First-principles data

Si–O bond cleavage in SiF<sub>3</sub>-OHf(OH)<sub>3</sub> (hafnium silicate cluster model) by HF in aqueous solution, associative pathway, 3 additional explicit waters, etchant concentration 1 mol/L / B3LYP-D4/C-PCM (remark: this method missed its lab check; the metal has fewer neighbors than in many solids, so may react far more easily than its film; the metal may hold too few waters; forms with a further bridge, which can be much lower, were left out) / Gibbs energy rise at 25 °C (between the two points that set ωB97M-V's barrier): 36.7 kJ/mol